r2SCAN+rVV10 predicts that triclinic C9H9NO2S (P-1) has an EFG Vzz (N) of -7.78 ×10²¹ V/m², an EFG asymmetry (N) of 0.08, an absolute value of the nuclear quadrupole coupling constant of nitrogen of 3.85 MHz, a highest N NQR frequency of 2.96 MHz, an EFG Vzz (S) of -1.76 ×10²¹ V/m² and an EFG asymmetry (S) of 0.39.